Simulation summary

WIrO4 [I41md] was studied in HSE12s, where its cell volume per atom equals 10.9 Å³/atom.
Al5CuZr [P4/mmm] was studied in rVV10, where its cell volume per atom equals 17.0 Å³/atom.